1. PbCeWO6 (P-31c, no. 163): r²SCAN shifted to the HSE06 gap refractive index at long wavelengths 2.25, electronic permittivity 5.08, refractive index at 589 nm 2.36, birefringence at long wavelengths 0.177, birefringence at 589 nm 0.198, onset of direct absorption at 1 per μm 3.15 eV